First-principles data

crystal, space group, theory, a-axis lattice constant [angstrom], unit-cell parameter b [angstrom], c [angstrom], density ρ [g cm⁻³], average nearest-neighbor distance [angstrom], average distance between Ge and its 6 nearest neighbours [angstrom]
SnGeO4, Cmmm, GGA-PBEsol, 6.451, 6.560, 3.056, 6.557, 1.929, 1.924